DFT results

LiTlO [R-3m] by rev-vdW-DF2 (remark: without LO-TO splitting) -> ω_max(Γ) 508 1/cm
GaCoFeV [#216] by N12 (remark: without LO-TO splitting) -> ω_max(Γ) 250 1/cm
InAlK₂O₄ [#10], in the K₂ScInO₄ lattice by DFT-PBEsol (remark: without LO-TO splitting) -> ω_max(Γ) 493 1/cm
Ir2PdLi3 [Cmmm] by DFT-PBEsol (remark: without LO-TO splitting) -> ω_max(Γ) 540 1/cm